{"compound": "monoclinic HfO2", "system": "Hf-site La complexed with Hf-site Ta (La_Hf–Ta_Hf), -1 charge state, S = 1/2, symmetry close to C1", "method": "DD-PBE0 on HSE06 geometries", "spin population summed over all Hf atoms [electrons]": 0.08, "spin population summed over all La atoms [electrons]": 0.00, "spin population summed over all O atoms [electrons]": 0.26, "spin population summed over all Ta atoms [electrons]": 0.66}